Task: estimate the PBEsol result for the band of the antisymmetric C-H stretch of CH3 bonded to C (2 modes per cell) at the reacting site after the step O-H* + SiMe3(OEt) → O-SiMe2(OEt)* + CH4 on amorphous SiO2 surface model (OH coverage = 4.1 nm⁻²) (1.5 nm² cell) (remark: not checked against measurements; one small patch, and a learned potential made the glass; the product may have lower forms).
Answer: infrared band strength per cell for out-of-plane polarisation 8.7 km/mol